Calculated properties

hydroxylated monoclinic ZrO2(-111) surface (4.5 bridging OH/nm²), surface Zr atom (bonded to 6 O, and to O of the adsorbate; 1.6 Å below the adsorbate-free surface's top heavy atom) beside intact adsorbed N2O, coverage = 0.75/nm2
functional: r²SCAN ΔSCF on r²SCAN+rVV10 geometries
remark: its lab check passed, but had no case like this; its calibration, in a metal, may not carry over; less sure for a transition metal in a compound
core-level Zr 3d5/2 binding energy (from the vacuum level of the adsorbate-free surface, calibrated to one measured line): 185.92 eV